DFT results

formula & space group & system & method & density of states within about 0.2 eV of the Fermi level [states/eV per atom] \\
\hline
monoclinic BaSbAs & P2₁/m & (010)-oriented surface, 4.3 Å thick & PBEsol & 1.097 \\
LuCuCoP2 & I-4m2 & (100) surface, 7.5 Å film & LDA & 0.537 \\